Computed values

Crystal; Symmetry; Case; Theory; Result
ScGeSbTe4; P1; neutral Ge vacancy (site 2 of 2), 28-atom cell; HSE; theoretical energy gap between occupied and unoccupied states 0.000 eV
Sr2As; I4/mmm; neutral Sr vacancy (8-fold site), 30-atom cell; r²SCAN; theoretical energy gap between occupied and unoccupied states 0.000 eV
MgHgS2; I-42d; neutral Mg vacancy, 40-atom cell; DD-r2SCANH; theoretical energy gap between occupied and unoccupied states 0.000 eV
rhombohedral Ba2BiTaO6; -; Cr atom occupying a Ta lattice site, on 1 of 4 sublattice sites; HSE; "theoretical energy gap between occupied and unoccupied states 0.222 eV; net magnetic moment of the simulation cell (spin only) 1 μB; maximum local spin moment 1.106 μB"
triclinic In3BAs2Sb2; P1; -; r2SCAN+rVV10; theoretical energy gap between occupied and unoccupied states 0.000 eV
NaCuMnSe2; Cm; neutral Mn vacancy, 30-atom cell; PBE0; "theoretical energy gap between occupied and unoccupied states 0.000 eV; net magnetic moment of the simulation cell (spin only) 5 μB; maximum local spin moment 4.329 μB"
monoclinic NaPb2O6I; P21/c; P atom occupying an O lattice site (site 1 of 3), on 1 of 24 sublattice sites; DD-RSH-CAM; "theoretical energy gap between occupied and unoccupied states 2.101 eV; net magnetic moment of the simulation cell (spin only) 1 μB; maximum local spin moment 0.424 μB"
monoclinic NaBaScSi2O7; P21/m; N atom occupying an O lattice site (site 1 of 5), on 1 of 14 sublattice sites; revPBE0; "theoretical energy gap between occupied and unoccupied states 3.926 eV; net magnetic moment of the simulation cell (spin only) 1 μB; maximum local spin moment 0.612 μB"
Cu2ZnGeTe4; I-4; Pt substituting for Zn, 1 in 4; AM05; theoretical energy gap between occupied and unoccupied states 0.000 eV
B3Si; Imma; Tl substituting for Si (site 1 of 2), 1 in 16; GW (G0W0 from HSE06); theoretical energy gap between occupied and unoccupied states 0.859 eV
Bi2Sb2Te3; R-3m; -; HSE; theoretical energy gap between occupied and unoccupied states 0.041 eV
tetragonal AgCuHgGeTe4; I-4; neutral Ge-on-Ag antisite defect, cell size N_atoms = 32; HSE; theoretical energy gap between occupied and unoccupied states 0.000 eV
monoclinic Hg4ZnSe2Te3; Cm; -; r²SCAN; theoretical energy gap between occupied and unoccupied states 0.000 eV
trigonal InGeO3; P-31m; Al atom occupying a Ge lattice site, on 1 of 6 sublattice sites; mBJ; theoretical energy gap between occupied and unoccupied states 2.389 eV
tetragonal ScAsS; P4/nmm; neutral vacant Sc site, cell size N_atoms = 48; SOGGA11; theoretical energy gap between occupied and unoccupied states 0.000 eV
rhombohedral barium metatitanate; R3m; Si atom occupying an O lattice site, on 1 of 21 sublattice sites; r2SCAN+D3(BJ); theoretical energy gap between occupied and unoccupied states 1.254 eV
triclinic In7SnAs5Sb; P1; short dopant–dopant distance; GGA-PBEsol; theoretical energy gap between occupied and unoccupied states 0.000 eV
wurtzite-stannite copper zinc silicon selenide; -; As atom occupying a Zn lattice site, on 1 of 4 sublattice sites; GGA-PBEsol; theoretical energy gap between occupied and unoccupied states 0.097 eV
monoclinic In3Ga3As2Sb4; Cm; neutral In-on-Sb antisite defect (next to 4 In), cell size N_atoms = 36; HSE; theoretical energy gap between occupied and unoccupied states 0.000 eV
trigonal InAlAsSb; P3m1; neutral As-on-In antisite defect, cell size N_atoms = 36; GGA-PBEsol; theoretical energy gap between occupied and unoccupied states 0.122 eV
rhombohedral Sc5InGaN7; R3m; Ti atom occupying a Sc lattice site (site 3 of 5), 6.67% Ti substitution; GGA-PBEsol; theoretical energy gap between occupied and unoccupied states 0.000 eV
rhombohedral InAl3As3Sb; R3m; neutral native As interstitial, cell size N_atoms = 32; HSE; theoretical energy gap between occupied and unoccupied states 0.000 eV
M-type GdTaO4; C2/c; Au substituting for Ta, 1 in 4; BEEF-vdW; theoretical energy gap between occupied and unoccupied states 1.413 eV
monoclinic Ag2HgSnSSe3; Cm; In atom occupying a Hg lattice site, on 1 of 4 sublattice sites; GGA-PBEsol; theoretical energy gap between occupied and unoccupied states 0.000 eV
orthorhombic ordered MoS0.5Te1.5; Pmm2; neutral vacant Mo site (site 2 of 4), cell size N_atoms = 24; LDA; theoretical energy gap between occupied and unoccupied states 0.000 eV
trigonal RuCd2C6N6; P-31m; Se atom occupying a N lattice site, on 1 of 18 sublattice sites; GW (G0W0 from r2SCAN); theoretical energy gap between occupied and unoccupied states 1.934 eV
tetragonal AgAuGa2Se4; I-4; Sn atom occupying a Ga lattice site (site 2 of 2), 25% Sn substitution; GGA-PBEsol; theoretical energy gap between occupied and unoccupied states 0.000 eV
zircon-type gadolinium orthovanadate; -; Pt atom occupying a vanadium lattice site, on 1 of 6 sublattice sites; DD-PBE0; "theoretical energy gap between occupied and unoccupied states 2.512 eV; net magnetic moment of the simulation cell (spin only) 43 μB; maximum local spin moment 6.840 μB"
monoclinic In4P2AsSb; Cm; -; r2SCAN+D3(BJ); theoretical energy gap between occupied and unoccupied states 0.155 eV
8H-carborundum; P63mc; Mn atom occupying a Si lattice site (site 2 of 4), 3.12% Mn substitution; MN15-L; theoretical energy gap between occupied and unoccupied states 0.000 eV
orthorhombic WMoS3Se; Imm2; neutral vacant W site, cell size N_atoms = 24; rVV10; theoretical energy gap between occupied and unoccupied states 0.064 eV
monoclinic HgZn2SeTe2; Pm; -; GGA-PBEsol; theoretical energy gap between occupied and unoccupied states 0.104 eV